DFT results

Cd2Zn4S3Se3 (P3m1, #156), neutral Zn monovacancy (site 4 of 4), 48-atom host supercell, chemical potentials taken from the elemental phases / optB88-vdW (remark: doubtful: it includes the strain energy of another functional's geometry) / defect formation enthalpy ΔHf 3.01 eV
(11-20)-oriented Mg2Pb3S3Se2 surface (R3m, #160), 6.0-Å-thick slab / AM05 / E_vac − E_CBM 3.98 eV
(11-20)-oriented intermetallic TiNiAl2 surface (P3m1, #156), 9.8-Å-thick slab / HSE06 (remark: doubtful: it includes the strain energy of another functional's geometry) / E_surf 1.49 J m-2
AgBrCl (P21/m, #11), nanosheet, 2-layer stack / r2SCAN+D3(BJ) / mean distance to the closest neighbouring atom 2.517 Å / height difference Δz between the highest and lowest atoms 8.932 Å / avg. interlayer spacing 5.725 Å